## InGaZnO₄ with an amorphous structure, O atom (bonded to 1 Ga and 2 Zn; 3.05 Å from the defect) at interstitial H (charge +1; as a hydroxyl; nearest metals Zn at 2.3 Å, Zn at 2.6 Å, Zn at 2.6 Å, Zn at 2.7 Å and Ga at 2.8 Å)
r²SCAN results
remark: such values missed their lab check; a learned potential made the glass
electric quadrupole coupling constant C_Q of the O-17 nucleus: 4.89 MHz
EFG asymmetry parameter η: 0.32

## an isolated pair of neutral Rh and Bi atoms, lowest electronic state found, relative to the separate atoms
scalar-relativistic Hartree-Fock results
remark: not checked against measurements
interatomic potential at 0.4 Å: 8329.1 eV
interatomic potential at 0.45 Å: 5827.7 eV
interatomic potential at 0.5 Å: 4212.1 eV
interatomic potential at 0.6 Å: 2362.6 eV
interatomic potential at 0.7 Å: 1373.9 eV
interatomic potential at 0.8 Å: 817.9 eV

## 8-formula-unit perovskite SrHfO₃ cell containing 1 Ga in place of Hf and 1 H on interstitial sites, most stable arrangement identified, P1 cell fully relaxed at 0 GPa
HSE06 on r²SCAN+rVV10 geometries results
remark: not checked against measurements
theoretical E_gap: 5.82 eV

## α-cristobalite SiO2(101) with 4.9 single silanols per nm², reaction O-InMe2* + NH3 → O-InMe(NH2)* + CH4 (co-reactant's ligand exchange; following O-H* + InMe3 → O-InMe2* + CH4; the grafted In is bonded to one O and one OH of the surface), 1.63 nm² cell
transition-state theory on ωB97M-V//r²SCAN+rVV10 results
remark: r2SCAN+rVV10 missed its lab check on barriers
log10 of the gas-surface reaction rate in s⁻¹ per free site at a reactant gas pressure of 1 Torr and 200 °C: -2.2
log10 of the gas-surface reaction rate in s⁻¹ per free site at a reactant gas pressure of 1 Torr and 300 °C: -1.4
log10 of the gas-surface reaction rate in s⁻¹ per free site at a reactant gas pressure of 1 Torr and 400 °C: -0.8
log10 of the surface reaction rate constant in s⁻¹, starting from the adsorbed state, at 100 °C: -3.7
log10 of the surface reaction rate constant in s⁻¹, starting from the adsorbed state, at 200 °C: -0.4
log10 of the surface reaction rate constant in s⁻¹, starting from the adsorbed state, at 300 °C: 1.7

## the reaction CH3I* → CH3* + I* on Al/Rh-terminated RhAl(110)
harmonic transition-state theory on r²SCAN+rVV10//rev-vdW-DF2 results
remark: the same calculation in rev-vdW-DF2 missed its lab check on barriers
log10(k_1/s⁻¹), forward step, T = 200 °C: 7.2
log10(k_1/s⁻¹), forward step, T = 300 °C: 8.2
log10(k_1/s⁻¹), forward step, T = 400 °C: 8.9
log10 of the reverse rate constant in s⁻¹ at 300 °C, per site at unit coverages: -4.0
base-10 logarithm of the reactive sticking coefficient at 300 °C: 0.0

## otherwise H-covered Si(001)-2×1, with its top layer of Ge, band of the symmetric stretch of H bonded to B and Ge (mixed with the antisymmetric stretch of H bonded to B and Ge; one mode per cell) at the reacting site after the step B2H6(g) → BH3* + BH3(g) (at the two atoms of one dimer (bare Ge and bare Ge)), 2.4 nm² cell
r²SCAN+rVV10 results
remark: not checked against measurements; this method's intensities are noisy on Si and Ge, and weak ones by twofold or more; the product may have lower forms
out-of-plane IR intensity per cell: 8.3 km/mol

## wurtzite ZnO (P63mc), N on O's site next to a vacancy of O, charge 0, spin 1/2, about Cs symmetry, nucleus: O with 4 Zn at 1.94 to 1.99 Å, 1.94 Å from the atom with the most spin, mean of 2 alike, the higher in isotropic coupling's size of 2 such
HSE results
remark: this charge is never the stable one
atomic p spin population ρ_p (PAW sphere): 0.018 electrons

## solute Ti at the Σ9 (111)/(-1-15) asymmetric grain boundary ([1-10] tilt axis) in fcc copper, on the Cu site under the strongest compression, 1 solute/1.00 nm²
r²SCAN results
remark: this method missed its lab check
E_seg vs. substitutional solute in bulk Cu (E_seg < 0: segregation favored): 0.33 eV

## PH₃(ads) on clean Ta(110), coverage 0.81 per nm², reacted: split into P (on Ta) and 3 × H (on Ta), 3 P-H bonds opened
r²SCAN+rVV10 results
E_c^nl contribution to E_ads: -0.26 eV

## gaseous SnFBr2⁻, singlet, anion of: dibromofluorotin
ωB97X-D3(BJ) results
harmonic frequency ω_1 (of 6 modes, lowest first): 66 1/cm
harmonic frequency ω_2 (of 6 modes, lowest first): 121 1/cm
harmonic frequency ω_3 (of 6 modes, lowest first): 134 1/cm
harmonic frequency ω_4 (of 6 modes, lowest first): 203 1/cm
harmonic frequency ω_5 (of 6 modes, lowest first): 216 1/cm
harmonic frequency ω_6 (of 6 modes, lowest first): 519 1/cm

## a CuInP2S6-type monolayer of CuInP2S6, at +4% biaxial strain, in a form with the mobile ion in the middle plane, moved towards the phosphorus, on the polar form's lattice
r²SCAN+rVV10 results
remark: not checked against measurements
relative energy with respect to the polar structure: 304.57 meV per 10-atom cell

## m-HfO₂ (P21/c), in-plane cell vectors of the polar phase's (001) plane scaled by +1% biaxial strain, own orientation of lowest energy
r²SCAN+rVV10 results
lattice parameter β of the monoclinic cell: 99.1 deg
volume/cation: 34.41 Å^3
mean in-plane stress (tensile positive): 3.8 GPa

## gas-phase electron-impact dissociative ionization e + Al(SiH₃)₂ → Al(SiH₃)⁺ + SiH₃ + 2e
B2GP-PLYP-D3(BJ)//ωB97X-D3(BJ) results
remark: not checked against measurements
thermodynamic threshold energy at 0 K: 8.95 eV

## Ru(0001), with a quarter layer of O in hcp hollows (2×2), etch step HCl(g) → Cl (on 1 Ru) + H (on 1 O) (HCl splitting its H-Cl bond, starting over Ru and O), lateral cell area of 1.01 nm²
r²SCAN+rVV10 results
ZPVE correction to the adsorption energy before reaction: 0.05 eV
zero-point vibrational energy correction to the reaction energy, separated reactants to product: 0.12 eV

## InP (indium phosphide) (P6₃mc, #186), I2 stacking fault on (0001)
r²SCAN results
planar fault energy: -21.6 mJ/m²
unrelaxed fault energy: -21.2 mJ/m²

## barium-doped HfO₂, monoclinic P21/c polymorph, 6.25% cation-site substitution, 3.12% of O sites vacant as compensation, Hf₃₀Ba₂O₆₂ SQS supercell, one configuration, matched to the polar phase's (001) plane at 0% biaxial strain, own lowest-energy orientation
r²SCAN results
remark: not checked against measurements
pseudocubic short-axis length: 5.030 angstrom
intermediate pseudocubic lattice parameter: 5.295 angstrom
longest pseudocubic lattice parameter: 5.360 angstrom

## cyclo[CH₂CH₂CH₂CH₂CH₂CH₂CHCH]_ads → cyclo[CH₂CH₂CH₂CHCH₂CH₂CHCH]_ads + H_ads at the iridium (111) surface
RPBE//rev-vdW-DF2 results
intrinsic activation energy of the surface step, from the adsorbed reactant: 1.59 eV
apparent activation energy relative to the gas-phase reactant: 1.32 eV

## polar orthorhombic (Pca21) HfO2 with Gd on 6.25% of the cation sites and compensating vacancies on 1.56% of the O sites, (001) film at -3% biaxial strain, one quasi-random Hf30Gd2O63 cell, single domain, axis 1 the long one and 3 along the polarization as counted from fluorite
LDA results
remark: not checked against measurements
piezoelectric stress coefficient e31: -0.38 C/m²
piezoelectric stress coefficient e32: -1.63 C/m²
piezoelectric stress coefficient e15: 0.13 C/m²
piezoelectric stress coefficient e24: 0.90 C/m²

## bcc-Mo(110)/TaN/bcc-Mo(110) with a roughly 10 Å melt-quenched TaN layer, lowest-energy of 3 small samples, layers listed bottom to top, close-packed rows parallel
GGA-PBEsol results
remark: the same calculation in r2SCAN missed its lab check; a learned potential made the glass
rigid-separation work at the weakest cleavage plane: 4.86 J m-2
W_sep (relaxed) at the weakest rigid cut: 3.88 J m-2
unrelaxed separation work between the underlying Mo and the TaN: 4.86 J m-2
rigid W_sep between the TaN and the upper Mo: 5.86 J m-2

## amorphous Ga-Zn mixed oxide with a molar Ga-to-Zn ratio of 1:1, Zn atom (neighbours O at 1.94, 1.98, 2.06 and 2.10 Å; nearest metal Zn at 2.60 Å; 4.74 Å from the defect) at an O vacancy (charge +1; the missing O was bonded to 1 Ga and 2 Zn; nearest metals Ga at 1.8 Å, Zn at 2.1 Å, Zn at 2.2 Å, Ga at 2.9 Å and Ga at 3.3 Å)
HSE06 on r²SCAN geometries results
remark: not checked against measurements; a learned potential made the glass; the isotropic part lacks core polarization; this form is never the stable one in HSE06
⁶⁷Zn isotropic hyperfine parameter A_iso: 8.0 MHz
⁶⁷Zn HFC tensor principal value of least magnitude: 7.6 MHz
⁶⁷Zn hyperfine tensor eigenvalue of second-largest magnitude: 7.8 MHz
principal ⁶⁷Zn hyperfine coupling constant of largest magnitude: 8.6 MHz

## In3AlAs4 (P-43m), N on As's site, an ordered alloy, in the growth that favours it most, with chemical potentials relative to the elements of -2.13 eV for N and 0 eV for As
r²SCAN+rVV10 with HSE06 band edges results
remark: not checked against measurements
formation energy at the VBM for charge state 0: 3.19 eV
midgap formation energy: 3.19 eV

## ordered InAs₀.₂₅P₀.₇₅ (P-43m, #215), Cl replacing P, alloy with an ordered atomic arrangement
HSE results
d_NN(Cl–In) at q = 0: 2.57 angstrom
magnitude of the Cl displacement from its lattice site for defect charge 0: 1.07 angstrom

## gas-phase reaction ZnF(OH) → ZnF + OH
a collision-limit estimate on r²SCAN-D4//PBE0-D3(BJ) results
remark: not checked against measurements
common logarithm of an upper bound on the high-pressure-limit rate constant in s⁻¹ at 200 °C: -26.1
common logarithm of an upper bound on the high-pressure-limit rate constant in s⁻¹ at 300 °C: -18.5
common logarithm of an upper bound on the high-pressure-limit rate constant in s⁻¹ at 400 °C: -13.2

## isolated neutral Te–Cs atom pair, lowest-energy state found, μ > 0 for Cs(δ+) polarity
scalar-relativistic r²SCAN results
dipole moment with the atoms 0.35 Å apart: 0.49 D
dipole moment with the atoms 0.4 Å apart: 0.75 D
dipole moment with the atoms 0.45 Å apart: 0.36 D
dipole moment with the atoms 0.5 Å apart: -0.33 D
dipole moment with the atoms 0.6 Å apart: 0.90 D
dipole moment with the atoms 0.7 Å apart: -0.03 D